Ru(0001) with one fcc-bound H atom per top-layer Ru atom, C atom (in C7H20NSi, which has no bond to the surface; bonded to 3 H and C; one of 2 alike) of reacted SiMe3(NEt2) (turned into C7H20NSi (with H from the slab, with no bond to the surface)), adsorbed at an areal density of 0.99/nm² by r2SCAN on r2SCAN+rVV10 geometries (remark: other products may be lower) -> net Bader charge of the carbon atom in the ground state 0.01 e, difference between the highest and lowest initial-state C 1s shifts of like atoms 0.30 eV